Calculated properties

Crystal, Space group, Case, Method, Remark, Result
C, Fd-3m, "Mg on C's site next to a vacancy of C, net spin 1 μB at charge +1 and 0 μB at charge 0", HISS, the spin is unsure; may be a broken-symmetry spin state; such values missed their lab check, "vertical optical emission energy, conduction band to defect, charge +1 before capture 5.30 eV; vertical defect-to-conduction-band transition energy, initial charge 0 5.60 eV; E_em for hole capture at q = 0 (vertical, if radiative) 0.42 eV; vertical absorption energy for exciting a valence band electron to the defect at charge +1 0.72 eV"
Si vacancy on Ni/Si-terminated δ-Ni2Si(011), -, "unreconstructed surface, lowest-energy termination", GGA-PBEsol, not checked against measurements; a lower form of the defect may exist; may depend on the cell's size; this ideal face wouldn't be stable in equilibrium, effective formation energy with chemical potentials set by the stoichiometric bulk crystal at 300 °C 0.22 eV
adsorbate-free β-Si3N4(10-10), -, "surface Si atom (bonded to 3 N, and to P of the adsorbate; 0.2 Å above the adsorbate-free surface's top heavy atom) beside intact adsorbed PH3, at a coverage of 0.76/nm²", HSE06 ΔSCF on r2SCAN+rVV10 geometries, "its lab check passed, but had no case like this", "Si 2p3/2 core-level binding energy (CLBE, from the surface's pre-adsorption vacuum level, aligned to one measured peak) 108.15 eV; Si 2p3/2 BE shift from the substrate signal 0.71 eV"
amorphous ternary oxide containing gallium and zinc in a mole ratio of 5 to 1, -, "Ga atom (bonded to 4 O at 1.75 to 1.91 Å), non-defective cell, melt-quench realization 4", LAK on r2SCAN geometries, such values missed their lab check; a learned potential made the glass, nuclear quadrupole coupling constant C_Q of ⁷¹Ga -25.8 MHz
"Al- and P-codoped o-Hf0.5Zr0.5O2 (Pca2₁), Al at 3.12% and P at 3.12% of the cation sublattice", -, "stress-free, one Hf15Zr15AlPO64 SQS, monodomain, 1 = long axis, 3 = polarization direction with fluorite as the nonpolar reference", HSE, "not checked against measurements; uncertain, as one strain is very soft", piezoelectric tensor component d33 -2.1 pm/V; piezoelectric tensor component d31 -8.9 pm/V; piezoelectric tensor component d32 -2.4 pm/V; piezoelectric tensor component d15 -10.2 pm/V; piezoelectric tensor component d24 4.4 pm/V
net deposition reaction 5 Mo(CO)6(gas) + 3/2 Si2H6(gas) = Mo5Si3(solid) + 30 CO(gas) + 9/2 H2(gas), -, -, ωB97M(2) with measured sublimation enthalpies and rev-vdW-DF2's formation energy of the solid, the same calculation in ωB97M-V missed its lab check, reaction enthalpy at 298 K 11.30 eV
acid hydrolysis of the Al–N bond in the AlN cluster model AlCl2(H2O)-NH2 by aqueous H3O⁺, -, "3 additional explicit water molecules, 1 M etchant, hydrolysis", DLPNO-CCSD(T)/CBS//B3LYP-D4 plus ωB97M-V/SMD solvation, this method missed its lab check; includes the metal's uptake of water; the metal may hold too few waters, "Gibbs free energy of the reactant complex relative to the separated reactants at 25 °C -18.8 kJ/mol; transition-state Gibbs energy measured from the separated reactants, for breaking of the Al-N bond and transfer of H, 25 °C 41.5 kJ/mol; ΔG_PC relative to isolated reactants (T = 25 °C) -14.1 kJ/mol"
the gas-phase ligand exchange HfI4 + TiCl4 → HfClI3 + TiCl3I, -, -, ωB97X-D3(BJ), -, "ΔS_TS (298 K, 1 bar, singlet, step 1 of 2, vs. separated reactants) -157.2 J/(mol K); ΔE_ZPE (separated reactants → transition state of singlet step 1 of 2) 1.0 kJ/mol"